DFT results

GeBi2Te4 in R-3m by LDA → formation energy -0.16 eV/atom; vs expt.: formation enthalpy -149.8 kJ/mol, or -0.2218 eV/atom (298 K, EMF)
BiSbMnFeO6 in R3 by r²SCAN → net magnetic moment 0.76 μB/atom
PbCdS2 in R-3m by GGA-PBEsol → volume 22.5 Å³/atom
HfZrSe4 in P2_1/m, 2D slab, thickness of 2 layers by PBE+D3(BJ) → mean distance to the nearest neighbour 2.673 Å, height between the outermost atoms 9.274 Å, mean spacing of the layers 6.077 Å
rutile-type SiO2(001), 12.1 Å thick film by GGA-PBEsol → ionization energy 6.63 eV; vs expt.: SiO2 (amorphous): ionisation energy 9.4 eV
RhCo4 in I4/m by RPBE (remark: doubtful: it includes the strain energy of another functional's geometry) → formation energy 0.08 eV/atom
TaW2Mo2 in I4/mmm, (110) surface, 6.8 Å film by GGA-PBE → surface energy 3.11 J/m2
GeSi2N4(010) in P2_1/m, 5.9 Å thick film by GGA-PBEsol → electron affinity 4.46 eV
Mo2S2SeTe in P3m1, substitutional Bi impurity at the Te site, 1-in-4 replacement by PET-OMat-S+D3(BJ) (machine-learned potential) → substitution energy 0.86 eV
CdHgZnSe3 in P3m1 by HSE → computed band gap 0.97 eV
TaNbN2(010) in Pmm2, 10.3 Å thick film by r²SCAN → work function 4.36 eV
CdHgSSe in R3m, (11-20) surface, 6.5 Å film by GGA-PBE → electron affinity 4.45 eV
TiCuAl2 in P4/mmm, neutral Cu vacancy, 32-atom cell, from the pure elements by GGA-PBEsol → formation energy 0.51 eV
BiSbSeTe2 in R3m by PBE+D3(BJ) (remark: without LO-TO splitting) → highest zone-center phonon frequency 165 cm-1
zinc blende GaAs(110), 12.1 Å thick film by HSE06@PBE → ionization energy 5.26 eV; vs expt.: ionisation energy 5.47 eV ((110) face, 300 K, photoelectric threshold)
Ga2O3, (0001) slab, thickness: approx. 9 Å by GGA-PBEsol → electron affinity 4.07 eV
Bi2Sb4Se9, sheet by GGA-PBEsol → formation energy -0.28 eV/atom
Ge4Si3 in Cm, In substituting for Ge (site 4 of 8), 1 in 24 by GGA-PBE → lattice constant a 6.930 Å, lattice constant b 4.001 Å, lattice constant c 22.92 Å, mean distance from the doped site to its 4 nearest neighbours 2.571 Å, change in volume per atom 1.104 %
Hf3S3Te2Se, 2D slab by GGA-PBE (remark: doubtful: the cell and its end members may not have kept one structure) → energy of mixing from HfSTe and HfSSe as such sheets 1.276 meV/atom
MgZn3O4 in P3m1, (11-20) surface, 6.5 Å film by vdW-DF → electron affinity 3.64 eV
Pb5Sn3Se8 in P2/m, neutral Se-on-Pb antisite (site 3 of 3), calculated in a cell of 32 atoms by GGA-PBEsol → mean outward shift of the defect site's first shell of neighbours -0.016 Å, largest shift of a host atom 0.186 Å
cubic In2Ge2O7, neutral O vacancy defect (4-fold site), 44-atom supercell, referenced to the pure elements by SevenNet-l3i5 (machine-learned potential) → formation energy 4.35 eV
TiAu2 in I4/mmm by r²SCAN → net magnetic moment 0.17 μB/atom
ZrSnTe in P4/nmm, (100) surface, 6.2 Å film by GGA-PBE → surface energy 0.95 J/m2
BAlAsSb in Pmm2, neutral B vacancy defect, calculated in a cell of 32 atoms by GGA-PBEsol → mean outward shift of the defect site's first shell of neighbours -0.067 Å, largest shift of a host atom 0.349 Å
Zn2SO in P-4m2 by MACE-MPA-0 (machine-learned potential) → volume 15.8 Å³/atom
CaCuP(11-20) in P6_3/mmc, 6.0 Å thick film by GGA-PBEsol → electron affinity 3.65 eV
Ca2NH in P-3m1, Si substituting for N, 1 in 9 by RPBE+D3 (remark: doubtful: it includes the strain energy of another functional's geometry) → substitution energy 4.26 eV
Zn3S2Se(010) in Imm2, 11.6 Å thick film by r²SCAN → ionization energy 6.02 eV
Hf6NiSb2 in P31m, neutral Hf vacancy defect (14-fold site), calculated in a cell of 27 atoms by LDA → density of states within about 0.4 eV of the Fermi level 0.764 states/eV per atom
Y2SiGeO7 in Cm by GGA-PBEsol → static dielectric constant 10.1
B2 MgRh(110), 8.8 Å thick film by GGA-PBE → surface energy 1.53 J/m2